Computed values

compound, case, theory, result
CH3C(CH2)C(CH2)CH2/Ru(10-15) adsorption system, -, rev-vdW-DF2, net Bader charge of the adsorbate -0.52 e; ΔΦ upon adsorption (1 adsorbate per 1.35 nm²) -0.49 eV; wavenumber of the stiffest harmonic adsorbate mode 3059 cm-1
CH3C(CH3)N/Mo(111) adsorption system, -, rev-vdW-DF2, net Bader charge of the adsorbate -1.13 e; ΔΦ upon adsorption (1 adsorbate per 1.2 nm²) -0.33 eV; wavenumber of the stiffest harmonic adsorbate mode 3003 cm-1
NiCl on the Ni/Si-terminated (111) surface of NiSi, -, rev-vdW-DF2, net Bader charge of the adsorbate -0.81 e; ΔΦ upon adsorption (1 adsorbate per 1.16 nm²) 0.07 eV; wavenumber of the stiffest harmonic adsorbate mode 288 cm-1
"CH3N(CH2)CHCHN(CH3)CH3/δ-Ni2Si(100) (Ni-terminated, axes b < a < c)", -, rev-vdW-DF2, net Bader charge of the adsorbate 0.11 e; ΔΦ upon adsorption (1 adsorbate per 1.05 nm²) -1.37 eV; wavenumber of the stiffest harmonic adsorbate mode 3088 cm-1
O-adsorbed freestanding monolayer WSe2, surface coverage 0.66 /nm², r2SCAN+rVV10, net Bader charge of the adsorbate -1.19 e; VL shift upon adsorption 0.00 eV; absolute Hirshfeld spin moment of the adsorbate 0.00 μ_B
SiH3(NMe2) adsorbed on a free monolayer of h-BN, "adsorbed without dissociation, 0.74/nm²", r2SCAN+rVV10, net Bader charge of the adsorbate 0.00 e; VL shift upon adsorption -0.05 eV
CHCCHC/Ir(111) adsorption system, -, rev-vdW-DF2, net Bader charge of the adsorbate -0.59 e; ΔΦ upon adsorption (1 adsorbate per 1.03 nm²) -0.73 eV; wavenumber of the stiffest harmonic adsorbate mode 3063 cm-1
"SiBr3 surface species on an MoSi2(112) slab (tetragonal, Si-terminated)", -, rev-vdW-DF2, net Bader charge of the adsorbate -0.30 e; ΔΦ upon adsorption (1 adsorbate per 1.24 nm²) 0.41 eV; wavenumber of the stiffest harmonic adsorbate mode 431 cm-1